{"formula": "noncrystalline SiO₂ with a mixed termination of Me3SiO (2.1 per nm²) and OH (2.1 per nm²)", "case": "etch step (*O)3Si(OH) + HF(g) + H2O(g) → (*O)3SiF + H2O(g) + H2O(g) (HF replacing OH, with H2O as the proton's relay), reaction site: Si, initial bonds to O: 1.60, 1.61, 1.62 and 1.65 Å, bond broken: 1.62 Å, cell area: 1.45 nm²", "xc": "r2SCAN+rVV10", "remark": "one patch of a glass that a learned potential made; one site of one small amorphous model", "highest occupied level of the slab (before the step, relative to vacuum) [eV]": -7.00, "lowest unoccupied level of the slab (before the step, relative to vacuum) [eV]": -1.40, "highest occupied level of the slab (after the step, with any gaseous product gone, relative to vacuum) [eV]": -6.78, "lowest unoccupied level of the slab (after the step, with any gaseous product gone, relative to vacuum) [eV]": -1.24}
{"formula": "otherwise bare Si(001) 2×1 surface whose outermost layer is Ge", "case": "reaction CH2* → CH* + H* (decomposition of an adsorbed fragment; the group's H moves to a surface Ge atom that is two bonds from its site) bridging the two atoms of one dimer (Ge and Ge), lateral cell size 2.36 nm²", "xc": "r2SCAN+rVV10", "remark": "its k-points omit Γ, so the gap may be too wide", "highest occupied level of the slab (before the step, relative to vacuum) [eV]": -5.06, "lowest unoccupied level of the slab (before the step, relative to vacuum) [eV]": -4.35}
{"formula": "Si(100)-2×1 slab with the dangling bond of every dimer atom saturated by one H", "case": "reaction Si-H* + Zr(NEtMe)4 → Si-NEtMe* + ZrH(NEtMe)3 (ligand's swap with surface hydrogen), lateral cell size 1.18 nm²", "xc": "r2SCAN+rVV10", "remark": "its k-points omit Γ, so the gap may be too wide", "highest occupied level of the slab (before the step, relative to vacuum) [eV]": -5.25, "lowest unoccupied level of the slab (before the step, relative to vacuum) [eV]": -3.56, "highest occupied level of the slab (after the step, with any gaseous product gone, relative to vacuum) [eV]": -4.79, "lowest unoccupied level of the slab (after the step, with any gaseous product gone, relative to vacuum) [eV]": -3.24}
{"formula": "β-Si₃N₄(0001) with respective NH₂ and NH surface densities of 6.0 and 6.0 nm⁻²", "case": "reaction N-H* + Al(OiPr)3 → N-Al(OiPr)2* + iPrOH (first ligand exchange), lateral cell size 1.50 nm²", "xc": "r2SCAN+rVV10", "highest occupied level of the slab (after the step, with any gaseous product gone, relative to vacuum) [eV]": -4.23, "lowest unoccupied level of the slab (after the step, with any gaseous product gone, relative to vacuum) [eV]": -0.69, "change in the cell's outward dipole (after the step, with any gaseous product gone, from the surface before the step) [e Å]": 0.02}
{"formula": "hydroxylated α-Al₂O₃(0001), with 15.3 bridging OH per nm²", "case": "reaction O-H* + SiBr4 → O-SiBr3* + HBr (first ligand exchange), lateral cell size 1.37 nm²", "xc": "r2SCAN+rVV10", "highest occupied level of the slab (before the step, relative to vacuum) [eV]": -5.57, "lowest unoccupied level of the slab (before the step, relative to vacuum) [eV]": -0.60, "highest occupied level of the slab (after the step, with any gaseous product gone, relative to vacuum) [eV]": -6.15, "lowest unoccupied level of the slab (after the step, with any gaseous product gone, relative to vacuum) [eV]": -1.81}
{"formula": "AlN(10-10), with one OH on each top Al and one H on each top N", "case": "etch step *Al + *OH + HF(g) + NH3(g) → *Al-F + H2O(g) + NH3(g) (HF turning OH into H2O, with NH3 as the proton's relay), 0.93 nm² cell", "xc": "r2SCAN+rVV10", "remark": "the surface is metastable, as it has a lower form", "highest occupied level of the slab (before the step, relative to vacuum) [eV]": -6.95, "lowest unoccupied level of the slab (before the step, relative to vacuum) [eV]": -1.85, "highest occupied level of the slab (after the step, with any gaseous product gone, relative to vacuum) [eV]": -7.17, "lowest unoccupied level of the slab (after the step, with any gaseous product gone, relative to vacuum) [eV]": -2.06}
{"formula": "H-Ge(110) surface with each top Ge atom singly terminated", "case": "etch step (*Ge)(*GeH)2Ge(OH) + HF(g) → (*GeH)2GeF(OH) + *GeH (HF breaking the Ge-Ge back bond), 1.36 nm² slab model", "xc": "r2SCAN+rVV10", "remark": "its k-points omit Γ, so the gap may be too wide", "highest occupied level of the slab (before the step, relative to vacuum) [eV]": -5.12, "lowest unoccupied level of the slab (before the step, relative to vacuum) [eV]": -3.00}